compound	case	method	remark	barrier height ΔE‡ relative to the infinitely separated molecule and glass [eV]	E$_{act}$ with respect to the molecule's most favorable state next to the bond [eV]
organosilicate glass (SiCOH) with one methyl group to each Si (modelled as Si22C22O33H66)	reaction Si-O + H2S → Si-SH + H-O of one molecule with one Si-O bond, at one 1.63 Å bond picked as typical, with the attacked Si bonded to 3 O and 1 C, and the leaving O to 2 Si at an angle of 133° to the bond	PBE0-D3(BJ) on r2SCAN+rVV10 geometries	barely checked against measurements; the glass is a bond-switching model; probably about 0.2 eV too low, to judge by coupled cluster on molecules	1.70	1.71